Computed values

Compound	Case	Functional	Remark	O 1s ΔBE due to the defect (initial state, single atom, r = 3.7 Å from the defect centre) [eV]	Ti 2p ΔBE due to the defect (initial state, single atom, r = 3.8 Å from the defect centre) [eV]
monoclinic-phase HfO2(001) capacitor with Ti3AlC(001) electrodes	La on Hf's site (2.8 Å into the monoclinic HfO2(001) from the electrode's outer plane; nearest its centre are La at 0.0 Å, O at 2.3 Å and O at 2.3 Å) in a stack	PBEsol on r2SCAN geometries	atoms' shifts narrowly missed their lab check; one small model of the interface; the stack's own moments are left out	0.02	0.04